Simulation summary

1. NaCl-type AlN with 25% Ca and 12.5% Ta substitution on the cation sublattice, zero stress, one Al30Ca12Ta6N48 special quasirandom structure (SQS): GGA-PBEsol (remark: the same calculation in r2SCAN+rVV10 missed its lab check) relative energy (wurtzite phase = 0) 124.8 meV per formula unit
2. Ni13Ga9 in C2/m, r2SCAN structure, axes b < c < a: LAK ρλ product (constant mean free path, from the direction-averaged conductivity) 17.5 ×10⁻¹⁶ Ω m²
3. hydroxylated monoclinic ZrO2(-111) with 4.5 bridging OH nm⁻², tricarbonyl(trimethylenemethane)ruthenium adsorbed on a full inhibitor layer of (dimethylamino)trimethylsilane (bound by SiMe3(NMe2) + H* → SiC3H9* + C2H7N; 3.0 per nm²), less one molecule per cell,, 1.33 nm² supercell: transition-state theory on ωB97M-V//r2SCAN+rVV10 (remark: not checked against measurements; with estimated vibrations) activation energy for molecular desorption from the Arrhenius equation at 250 °C 0.84 eV, log10 of the molecular desorption rate constant in s⁻¹ at 150 °C 7.4, log10 of the molecular desorption rate constant in s⁻¹ at 250 °C 9.3, log10 of the molecular desorption rate constant in s⁻¹ at 350 °C 10.6
4. bulk NiCl2 in R-3m, etch reaction NiCl2(s) + 2 NH3(g) → NiCl2(NH3)2(g): ωB97M-V//r2SCAN+rVV10 (remark: only r2SCAN+rVV10 has a lab check's verdict; another spin state is close in energy) overall reaction energy, normalized per atom removed 0.32 eV
5. wurtzite Al0.67Sc0.33N carrying Ca on the cation sublattice at 4.17% site occupancy and O on the anion sublattice at 4.17% site occupancy, zero stress, one Al30Sc16Ca2N46O2 special quasirandom structure (SQS): r2SCAN+rVV10 average effective coordination number of N 3.7, mean bond distance of N to its bonded neighbours 1.951 Å, average effective coordination number of O 3.6, mean bond distance of O to its bonded neighbours 2.020 Å
6. the gas-phase dissociative electron attachment e⁻ + InMe2F → InMeF⁻ + CH3: B2GP-PLYP-D3(BJ)//ωB97X-D3(BJ) (remark: not checked against measurements) thermodynamic threshold (T = 0 K) 0.69 eV
7. amorphous 1:1:4 indium-gallium-zinc oxide, Zn atom (bonded to 4 O; 3.98 Å from the defect) at an O vacancy holding two H (charge 0; as two H on metals; the missing O was bonded to 2 Ga and 1 Zn; nearest metals Zn at 1.9 Å, Ga at 1.9 Å, Ga at 2.1 Å, Ga at 3.0 Å and Ga at 3.1 Å): LAK on r2SCAN geometries (remark: such values missed their lab check; a learned potential made the glass; includes a lasting rearrangement of the glass; the sign means little, as η is near 1) ⁶⁷Zn quadrupolar coupling constant C_Q -11.5 MHz
8. the gas-phase dissociative electron attachment e⁻ + CHFClBr → CHFBr⁻ + Cl: r2SCAN-D4//ωB97X-D3(BJ) (remark: not checked against measurements) thermodynamic threshold (T = 0 K) 2.11 eV